Calculated properties

| compound | symmetry | case | functional | remark | defect formation enthalpy ΔH<sub>f</sub> [eV] |
|---|---|---|---|---|---|
| SrNi<sub>2</sub>As<sub>2</sub> | No. 139 | neutral v<sub>As</sub>, 25-atom cell, μ<sub>i</sub> = μ<sub>i</sub>(pure element) | PET-OMAD-S (machine-learned potential) | - | 2.10 |
| AuSn<sub>2</sub> | No. 225 | neutral Sn<sub>i</sub>, 24-atom supercell, Sn-rich conditions | PBEsol | - | 1.43 |
| Ga<sub>4</sub>AlP<sub>4</sub>As | No. 8 | neutral As<sub>P</sub> (site 1 of 4), 30-atom cell, μ<sub>i</sub> = μ<sub>i</sub>(pure element) | LDA | doubtful: it includes the strain energy of another functional's geometry | 0.19 |
| GeSi5N8 | Pm | neutral Ar interstitial, 28-atom cell, from the pure elements | r2SCAN | - | 3.29 |
| TiHfCN | No. 123 | neutral v<sub>Ti</sub>, 32-atom cell, μ<sub>i</sub> = μ<sub>i</sub>(pure element) | SCAN | doubtful: it includes the strain energy of another functional's geometry | 4.31 |
| rutile germania | - | neutral F<sub>i</sub>, 24-atom supercell, O-rich conditions | LDA | doubtful: it includes the strain energy of another functional's geometry | 2.38 |
| TiAs | P63/mmc | neutral As vacancy (site 2 of 2), 32-atom cell, Ti-rich | MACE-MPA-0 (machine-learned potential) | - | 1.48 |
| ordered Mg<sub>0.5</sub>Zn<sub>0.5</sub>O | No. 156 | neutral v<sub>Mg</sub> (site 3 of 3), 36-atom cell, μ<sub>i</sub> = μ<sub>i</sub>(pure element) | vdW-DF | doubtful: it includes the strain energy of another functional's geometry | 8.80 |
| WMoS<sub>2</sub>Se<sub>2</sub> | No. 156 | neutral v<sub>S</sub> (site 4 of 4), 36-atom cell, μ<sub>i</sub> = μ<sub>i</sub>(pure element) | PBE+D3(BJ) | - | 3.64 |
| B1 magnesium sulphide | - | neutral Mg<sub>i</sub>, 54-atom supercell, Mg-rich conditions | r2SCAN | - | 5.76 |
| Cd<sub>6</sub>S<sub>3</sub>Se<sub>2</sub>Te | No. 8 | neutral v<sub>S</sub> (site 1 of 3), 36-atom cell, μ<sub>i</sub> = μ<sub>i</sub>(pure element) | LDA | doubtful | 2.78 |
| ordered PbTe<sub>0.5</sub>S<sub>0.5</sub> | No. 166 | neutral v<sub>Te</sub>, 28-atom cell, μ<sub>i</sub> = μ<sub>i</sub>(pure element) | PBEsol | - | 2.06 |